Simulation summary

When LiNaSe<sub>2</sub>Sr in P3m1, No. 156 is calculated with PET-MAD-S 1.6 (machine-learned potential), the volume per atom is 25.7 Å³/atom.
We ran PBEsol on Al<sub>2</sub>AsGa<sub>2</sub>N<sub>3</sub> in P3m1, No. 156 ((0001) biaxial strain, ε = +1%) and found that its volume per atom is 13.4 Å³/atom.
We ran PBEsol on GaLaNi<sub>2</sub> in R-3m, No. 166 and found that its volume per atom is 17.7 Å³/atom.
We ran r²SCAN+D3(BJ)-ATM on ordered Na<sub>0.5</sub>Li<sub>2.5</sub>H<sub>2</sub>At in C222, No. 21 and found that its volume per atom is 15.7 Å³/atom.
We ran PET-OMAD-S+D3(BJ) (machine-learned potential) on ordered In<sub>0.75</sub>Ga<sub>0.25</sub>Se<sub>0.5</sub>S<sub>0.5</sub> in Cm, No. 8 (at p = 6 GPa) and found that its volume per atom is 19.9 Å³/atom.
When AlBN<sub>2</sub> in P-4m2, No. 115 is calculated with LDA, the volume per atom is 7.9 Å³/atom.
We ran vdW-DF3-opt1 on RuPt2Al3 in P4/mmm and found that its volume per atom is 14.1 Å³/atom.
When ordered Bi<sub>2</sub>S<sub>0.5</sub>Se<sub>0.5</sub>Te<sub>2</sub> in Cm, No. 8 is calculated with rVV10, the volume per atom is 33.3 Å³/atom.
When HLaS in P-6m2, No. 187 is calculated with PBEsol, the volume per atom is 17.6 Å³/atom.
We ran PET-MAD-S 1.6 (machine-learned potential) on B<sub>4</sub>MoNbTi<sub>2</sub> in Amm2, No. 38 and found that its volume per atom is 10.7 Å³/atom.
We ran OFR2 on AgLaNi<sub>4</sub> in F-43m, No. 216 and found that its volume per atom is 14.4 Å³/atom.
We ran r²SCAN on ordered Ga<sub>0.2</sub>Al<sub>0.8</sub>N in Immm, No. 71 (-3% [010] uniaxial strain) and found that its volume per atom is 8.4 Å³/atom.
We ran PBEsol on Au<sub>2</sub>Br<sub>2</sub>Cl<sub>2</sub>Hg in C2, No. 5 and found that its volume per atom is 28.4 Å³/atom.
We ran optB86b-vdW on Sn2SSeTe2 in P3m1 (+2% biaxial strain in the (0001) plane) and found that its volume per atom is 27.5 Å³/atom.
We ran LAK on PbSe2 in I4/mcm (at 1 GPa) and found that its volume per atom is 28.4 Å³/atom.
When LiRh2Ge in Fm-3m is calculated with AM05, the volume per atom is 12.4 Å³/atom.